First-principles data

crystal  space group  case  method  remark  result
Si-I  -  (v_Si–N_Si) defect complex, total magnetic moment 0 μB for q = +1 and 1 μB for q = 0  HISS  such values missed their lab check  emission bandwidth at 0 K for hole capture by a center of charge 0 0.08 eV
4H-SiC  -  W_Si center, Si(k) site, total magnetization 1 μ_B (q = +1) and 2 μ_B (q = 0)  hybrid DFT (HSE06)  such values missed their lab check  luminescence band width at 0 K for capture of an electron by the defect with charge +1 0.35 eV; emission bandwidth at 0 K for hole capture by a center of charge 0 0.36 eV
monoclinic HfO2  -  W_Hf center, total magnetic moment 2 μB for q = 0 and 3 μB for q = -1  HISS  a lower electronic state was found; the host also self-traps holes; such values missed their lab check  emission bandwidth at 0 K for hole capture by a center of charge -1 0.51 eV
beta-Ga2O3  C2/m, no. 12  v_O center, O site with 3 Ga ligands, mean bond length 1.87 Å, net spin moment 1 μB when the charge is +1 and 0 μB when it is 0, metastable geometry at charge +1  DD-r²SCAN  one charge is never the lowest (negative U); the host also self-traps holes; such values missed their lab check  emission bandwidth at 0 K for hole capture by a center of charge 0 0.53 eV
β-Si3N4  P6_3/m, no. 176  (v_N–Mg_Si) defect complex, N site with Si coordination number 3 and average bond distance 1.73 Å, supercell moment 0 μB for charge -1, 1 μB for charge -2  DFT (r2SCAN)  such values missed their lab check  emission bandwidth at 0 K for hole capture by a center of charge -2 0.53 eV
alpha-GaN  -  Cd_Ga center, total magnetic moment 1 μB for q = 0 and 0 μB for q = -1  HISS  such values missed their lab check  luminescence band width at 0 K for capture of an electron by the defect with charge 0 0.43 eV
C  Fd-3m  Os on C's site, net spin 0 μB at charge 0 and 1 μB at charge -1  DD-r²SCAN  such values missed their lab check  emission bandwidth at 0 K for hole capture by a center of charge -1 0.24 eV
baddeleyite (ZrO2)  -  Rh_Zr center, N↑ − N↓ equivalent to 1 μB at q = -4 and 0 μB at q = -5, higher-lying local minimum at q = -5  hybrid DFT (HSE06)  one charge is never the lowest (negative U); it has rearranged away from the named sites; a lower electronic state was found; one vibration describes it poorly; the host also self-traps holes; such values missed their lab check  emission bandwidth at 0 K for hole capture by a center of charge -5 0.40 eV